Simulation summary

formula	symmetry	theory	formation energy [eV per atom]
Ru4Ca2Ge2AsP	Amm2	DFT (LDA)	-0.70
SrAs2Sc2O7	R32	DFT (r2SCAN)	-2.61
Pd2RbK3H4	Amm2	DFT (r2SCAN)	-0.31
ZrTiAg2Si4	P4mm	BLYP	-0.09
AgLi4I5	R3m	DFT (LDA)	-1.27
YSc2Al6	P6/mmm	MS-B86bl	-0.47
GaMg2CsSe4	I-42m	DFT-PBEsol	-0.96
CoLaP	I41md	DFT-PBEsol	-1.05
Hf2GeSb3	P-4m2	rev-vdW-DF2	-0.46
Cu2AlInSe4	I-4	PET-OMAD-S (machine-learned potential)	-0.50
SnHgAg2S3Te	Cm	PET-MAD-S 1.6 (machine-learned potential)	-0.28
SnNi2Ta2	Cmmm	r2SCAN-L	-0.11
SnGe4	C2/m	PET-OMAD-S (machine-learned potential)	0.03
Ca3SrBaTe5	Cm	PET-OMAD-S+D3(BJ) (machine-learned potential)	-1.70
Rh2As2SeS	P21	DFT-PBEsol	-0.66
ScZrV2Sb2	I4mm	PET-OMAD-S (machine-learned potential)	-0.52